At the GFN1-xTB (tight binding) level, SnPb<sub>4</sub>Se<sub>5</sub> (I4/mmm, No. 139) (+2.4% biaxial (001) strain at constant perpendicular cell length) shows an elastic strain energy of 25.60 meV/atom and an avg. in-plane stress (+ = tension) of 6.348 GPa.
According to LDA, In5GaNAs5 (Cm) (+1.5% uniaxial strain along [001], other dimensions held) has an elastic strain energy of 1.633 meV/atom and a σ<sub>uniaxial</sub> (tensile > 0) of 1.410 GPa.